Calculated properties

Zn2NCl in P3m1; DFT-PBEsol; E_f: -0.32 eV per atom
SnCdO2 in P4mm; r²SCAN+D3(BJ); E_f: -1.14 eV per atom
TiTa8AlC6 in P-6m2; DFT-PBE (remark: doubtful: it includes the strain energy of another functional's geometry); E_f: -0.57 eV per atom
Na2ZnSe2 in Ibam; PET-OMat-S+D3(BJ) (machine-learned potential); E_f: -0.94 eV per atom
Hf2Au3Ga3 in Amm2; LAK (remark: doubtful: it includes the strain energy of another functional's geometry); E_f: -0.26 eV per atom
ordered Ta0.4Nb0.6As in C2/m; DFT (r2SCAN); E_f: -0.32 eV per atom
Mn3CoSi4 in R3; PET-OMat-S (machine-learned potential); E_f: -0.50 eV per atom
Ag2PbZrS4 in C2/m; PET-OMat-S (machine-learned potential); E_f: -0.69 eV per atom
TiCuAl in I4mm; PET-OMat-S (machine-learned potential); E_f: -0.30 eV per atom
VSeTe in P-3m1; r²SCAN+rVV10 (remark: doubtful: it includes the strain energy of another functional's geometry); E_f: -0.60 eV per atom
GeSnO3 in Amm2; MACE-MPA-0 (machine-learned potential); E_f: -1.39 eV per atom
stannite-type CuZn2GaSe4; PBEsol+D3(BJ); E_f: -0.50 eV per atom
ZrSiGe2 in Amm2; DFT (LDA); E_f: -0.14 eV per atom
ordered Sn0.375Ge0.625 in P3m1; PET-OMat-S (machine-learned potential); E_f: 0.08 eV per atom
CdHgCl2Br2 in P21/m, P21/m order with 0% unlike pairs; PBE+D3(BJ); E_f: -0.92 eV per atom
BeGeBi2 in P3m1; PBE+D3(BJ) (remark: doubtful: it includes the strain energy of another functional's geometry); E_f: 0.32 eV per atom
ordered InAs0.625Sb0.375 in Cm; PET-OMat-S (machine-learned potential); E_f: -0.17 eV per atom
Ge2Au2Te5 in P-3m1, P-3m1 order with 0% unlike pairs; vdW-DF-cx (remark: doubtful: it includes the strain energy of another functional's geometry); E_f: -0.02 eV per atom
ScGe2SbSe5 in P3m1; DFT (LDA); E_f: -0.65 eV per atom
Hf2TiNiSi8 in Pm; DFT-PBEsol; E_f: -0.49 eV per atom
AlBNP in P-6m2; PET-OMAD-S+D3(BJ) (machine-learned potential); E_f: -0.44 eV per atom
ordered WTiSi1.5Ge0.5 in Pmm2; PET-OMat-S (machine-learned potential); E_f: -0.25 eV per atom
HfSeTe, sheet; DFT (LDA) (remark: doubtful: it includes the strain energy of another functional's geometry); E_f: -1.01 eV per atom
Bi2Te2S in R3m; RPBE+D3; E_f: -0.28 eV per atom